Relaxed structures from a DFT study of the gas-phase protolysis RuH2(PF3)4 + HCl → RuHCl(PF3)4 + H2

They can include metastable forms and fragments. Learned potentials proposed many of the starting structures.

A free molecule (1 Cl, 12 F, 1 H, 4 P and 1 Ru atoms, singlet), relaxed in ωB97X-D3(BJ):
19
pbc="F F F"
Ru -0.377 -0.077 -0.075
Cl -2.108 -1.251 1.124
F 1.859 2.2 -0.45
P 1.183 0.978 -1.14
F 0.875 1.63 -2.517
F 2.472 0.198 -1.535
F 2.384 -0.192 1.76
P 0.888 -0.64 1.712
F 0.45 -0.147 3.116
F 1.084 -2.146 2.035
F -0.945 3.137 0.14
P -1.371 1.755 0.719
F -2.895 1.856 0.498
F -1.316 2.096 2.232
F -1.538 -2.529 -1.819
P -0.216 -1.952 -1.271
F 0.381 -3.245 -0.652
F 0.604 -1.914 -2.595
H -1.415 0.242 -1.282
